C vacancy near the interface of a SiO₂ layer on 4H-SiC(112̄0), in 4H-SiC, 0.7 Å from interface 1, site coordinated by 4 Si by TASK (remark: one site in one model; the defect moves or rebonds away from this site; includes a wider rearrangement of the stack; the same calculation in HSE06 missed its lab check) → transition level above valence band of 4H-SiC (+1/0) 0.21 eV, transition level above valence band of 4H-SiC (0/-1) 2.49 eV
interstitial carbon near the 4H-SiC(0001)/Al₂O₃ interface, interface 1 of 4H-SiC(0001) (Si face) with Al₂O₃, 4.4 Å into the 4H-SiC, 1 C + 2 Si neighbours bonded for q = +2, 1 C + 3 Si for q = -2 by hybrid DFT (HSE06) (remark: one site in one model; this method missed its lab check) → transition level above valence band of 4H-SiC (+2/+1) 0.93 eV, transition level below conduction band of 4H-SiC (+2/+1) 2.20 eV, transition level above valence band of amorphous Al2O3 (+2/+1) 2.46 eV, transition level below conduction band of amorphous Al2O3 (+2/+1) 2.98 eV, transition level above valence band of 4H-SiC (+1/0) 1.61 eV, transition level below conduction band of 4H-SiC (+1/0) 1.52 eV